Calculated properties

HSE06-D3(BJ)//r2SCAN+rVV10 with a CCSD(T) cluster correction gives the etch step (*O)3SiF + CF4(g) → (*O)2SiF2 + *OCF3 (CF4 breaking the Si-O back bond) on a-SiO2 surface at a coverage of 4.1 F nm⁻² (Si center, neighbors before reaction F (1.56 Å), O (1.61 Å), O (1.62 Å) and O (1.64 Å), scission of the 1.64 Å bond, 1.45 nm² cell) (remark: not checked against measurements; one patch of a glass that a learned potential made; one site of one small amorphous model; the surface is metastable, as it has a lower form) an E_ads of the reactant (negative if bound) of -0.24 eV and an E(product) − E(separated reactants) of -1.32 eV.
LAK on r2SCAN geometries predicts that an O atom (bonded to 2 In and 2 Zn; 1.64 Å from the defect) at an O vacancy holding two H (charge +2; as one H on metal and a hydroxyl; the missing O was bonded to 3 In and 1 Zn; nearest metals In at 2.1 Å, In at 2.2 Å, Zn at 2.7 Å, In at 2.7 Å and Zn at 2.9 Å) in amorphous 3:1:1 indium-gallium-zinc oxide (remark: such values missed their lab check; a learned potential made the glass) has a ¹⁷O QCC (C_Q) of -2.75 MHz.
RPBE//r2SCAN+rVV10 predicts that the ligand transfer F* + AlCl(CH3)2 → Cl* + AlF(CH3)2, which hands Cl to a top Sc atom (originally bonded to 6 F) on ScF3(100) at its sixfold site (1.62 nm² cell) (remark: r2SCAN+rVV10 missed its lab check on barriers; a higher saddle may lie on the way; a lower path may exist) has an intrinsic barrier from the adsorbed state of 0.82 eV, an energy of the TS referenced to the separated reactants of -0.07 eV, a transition-state energy relative to the adsorbed products of 1.18 eV and a maximum energy climb along the path through desorption, from any state to a later one of 1.37 eV.
r²SCAN predicts that N on Si's site near the interface of SiO2 on Si(001) (8.9 Å into the Si from interface 1, at a site bonded to 4 Si, Fermi level at the VBM of Si, against N2 molecules and Si) (remark: one site in one model; not checked against measurements) has a defect formation energy in charge state +1 of 1.22 eV, a defect formation energy in charge state 0 of 1.35 eV and a defect formation energy in charge state -1 of 2.04 eV.
ωB97X-D3(BJ) predicts that the gas-phase protolysis Pt(CH3)2CpF + HF → Pt(CH3)CpF2 + CH4 has a Pt-F bond length in the first product (bond formed by the reaction) of 1.96 angstrom, a Mayer bond index for the Pt-F bond formed in the first product of 0.68, a Hirshfeld atomic charge of platinum in product 1 of 0.59 e, a H-C distance (new bond, second product) of 1.10 angstrom and a Mayer bond order of the new H-C bond in the second product of 1.00.
HSE06 on r2SCAN+rVV10 geometries predicts that a bilayer of GaSe-type GaInS2 (S-In-Ga-S from the bottom) on SnSe2 in AbC AccA stacking (sites labeled bottom to top, uppercase for anions and lowercase for cations, strained to the same lattice parameter) (remark: not checked against measurements) has a top of the valence band at 0.22 of the distance from Γ to M referred to the vacuum level above of -6.042 eV, a projected weight of the highest-energy valence band state on layer 1 from the bottom of 100 %, a projected weight of the highest-energy valence band state on layer 2 from the bottom of 0.00 %, a CBM at M vs. vacuum (top surface) of -4.640 eV, a layer-projected weight of the conduction band minimum (CBM) on layer 1 from the bottom of 97 % and a layer-projected weight of the conduction band minimum (CBM) on layer 2 from the bottom of 3 %.
r2SCAN+rVV10 predicts that an N atom (in C8H21N2Si; bonded to 2 C and Si) of reacted SiH2(NEt2)2 (split into C8H21N2Si (on N and Si) and H (on Si)) on bare β-Si3N4 (0001) surface (coverage = 0.67/nm2) (remark: the surface is metastable, as it has a lower form; other products may be lower) has a shortest N–C bond length of 1.43 angstrom, a distance from N to its farthest bonded C neighbor of 1.47 angstrom, a d(N–Si) of 1.72 angstrom and a vertical position with respect to the top non-H surface atom prior to adsorption of 2.4 angstrom.
HSE predicts that Co_Zr point defect in suspended monolayer 1T-ZrSe2 (remark: depends on the cell's size; a charge is only barely stable; such values missed their lab check) has a (0/-1) level relative to the valence band maximum of 0.45 eV, a (0/-1) level's depth below the conduction band minimum of 0.75 eV and an ε(0/-1) − E_vac of -5.73 eV.
HSE predicts that the point defect Mn_Zr in monoclinic zirconium(IV) oxide (charge 0, spin 3/2, about C1 symmetry, nucleus: O with 1 Mn at 1.84 Å and 2 Zr at 2.10 to 2.18 Å, 1.84 Å from the atom with the most spin) has a l = 1 component of the spin population in the atom's PAW sphere of -0.005 electrons.
PBEsol on r2SCAN+rVV10 geometries predicts that a free-standing HfO2 slab (parent phase: polar orthorhombic Pca21, orientation: (010), cation layers: 6) (polar axis c, 2×1 cell, bare, 1 Ti for Hf per 53 Å² cell, dopants in the middle layers) (remark: not checked against measurements) has an energy of solution of rutile TiO2 with formation of monoclinic HfO2 of 0.087 eV per Ti.
HSE predicts that substitutional tin (Sn_Ga) near the interface in an amorphous Al2O3-on-InGa3Zn2O8 stack, both layers amorphous (6.3 Å from interface 1 in a-InGa3Zn2O8, coordinated by 4 O) (remark: one site in one model; shallow levels aren't counted) has a stable defect charge from VBM to CBM of amorphous InGa3Zn2O8 of 1 e.
rev-vdW-DF2 predicts that the band of the bend of CH bonded to two C (the 6th highest in wavenumber of 9 such; one mode per cell) at the reacting site after the step Si-H* + SiPh(OMe)3 → Si-SiPh(OMe)2* + MeOH on H-terminated Si(100)-(2×1) (one H per dimer atom) (cell area 1.2 nm²) (remark: not checked against measurements; the product may have lower forms) has an infrared intensity I⊥ (per cell, field perpendicular to the surface plane) of 0.0 km/mol.
HSE predicts that V_C near the interface of SiO2 on the 4H polytype of SiC, (1-100) face (0.2 Å into 4H-SiC from interface 2, site bonded to 1 O + 3 Si) (remark: one site in one model; the defect moves or rebonds away from this site) has a total spin magnetic moment (q = -1) of 1 μ_B, a min. O-Si distance across vacancy (charge state -1) of 1.70 angstrom and a largest local magnetic moment by Hirshfeld analysis, on Si, charge state -1 of 0.25 μ_B.
r²SCAN predicts that a Zn atom (bonded to 4 O; 3.01 Å from the defect) at an O vacancy holding one H (charge +1; as H on metal; the missing O was bonded to 2 Ga and 1 Zn; nearest metals Ga at 1.9 Å, Ga at 2.0 Å, Zn at 2.6 Å, Zn at 3.0 Å and Zn at 3.4 Å) in a-Ga-Zn-O (cation ratio Ga:Zn = 1:5) (remark: such values missed their lab check; a learned potential made the glass; the sign means little, as η is near 1) has a C_Q(⁶⁷Zn) of -9.3 MHz and an electric field gradient asymmetry parameter of 1.
HSE06 on r2SCAN geometries predicts that an In atom (bonded to 5 O; 2.51 Å from the defect) at an O vacancy (charge +2; the missing O was bonded to 1 In and 2 Ga; nearest metals Ga at 2.4 Å, In at 2.5 Å, Ga at 2.5 Å, Zn at 2.9 Å and Zn at 3.3 Å) in amorphous 1:3:2 indium-gallium-zinc oxide (remark: such values missed their lab check, which had only other elements; a learned potential made the glass) has an indium-115 quadrupolar coupling C_Q of 279 MHz.
HSE06 ΔSCF on r2SCAN geometries gives an O atom (of a hydroxyl; neighbours Ga at 1.88 Å (which has 4 O), Zn at 2.03 Å (4 O); H at 0.985 Å; 0.99 Å from the defect) at interstitial H (charge -1; as a hydroxyl; nearest metals Zn at 2.2 Å, Zn at 2.4 Å, Ga at 2.4 Å, Zn at 2.7 Å and Zn at 2.8 Å) in amorphous 1:3:6 indium-gallium-zinc oxide (remark: a learned potential made the glass; metals trap two of the electrons, and in HSE06 such forms are almost never as stable as charge +1; includes a lasting rearrangement of the glass; without the cell's charged background, about 0.2 eV higher per unit of positive charge) an O 1s chemical shift in binding energy, referenced to the average of all O sites in the defect-free film of 1.74 eV.